{"compound": "Zn in the Σ5 (001) twist grain boundary of FCC Ir", "system": "one impurity atom per 0.74 nm²", "method": "DFT (PBEsol)", "remark": "the same calculation in r2SCAN missed its lab check", "lowest segregation energy, referenced to a substitutional site in bulk Ir (negative values favour segregation) [eV]": -0.35}
{"compound": "Mn at the coincidence-site interface joining Ir(111) to TiN(001)", "system": "one solute per 1.02 nm² of interface, lattice-matched at 16:11 surface cells with a 4.3° twist, mismatch strain of 3.6% and 0.3% taken up by TiN", "method": "RPBE", "remark": "not checked against measurements; an idealized interface, with no sites tried inside the TiN", "lowest segregation energy, referenced to a substitutional site in bulk Ir (negative values favour segregation) [eV]": -0.08}
{"compound": "Ru at the CSL interface of Ir(111) with two graphene layers", "system": "solute replacing Ir at its most compressed site, area per solute 0.83 nm², 13:16 surface unit-cell matching, misorientation 13.9°, graphene ε = -0.5% / -0.5%", "method": "r2SCAN+rVV10", "remark": "not checked against measurements; an idealized interface, with no sites tried inside the graphene", "energy change on moving the solute from a substitutional site in bulk Ir to the segregation site [eV]": -0.11}
{"compound": "Mn at the Ir/SiO2 coincidence phase boundary, (111) plane of Ir against the O-terminated (0001) plane of α-quartz SiO2", "system": "one solute per 0.83 nm² of interface, lattice-matched at 13:4 surface cells with a 13.9° twist, mismatch strain of -0.4% and -0.4% taken up by SiO2", "method": "r2SCAN meta-GGA", "remark": "not checked against measurements; an idealized interface, with no sites tried inside the SiO2; the partner has distorted", "lowest segregation energy, referenced to a substitutional site in bulk Ir (negative values favour segregation) [eV]": -1.82}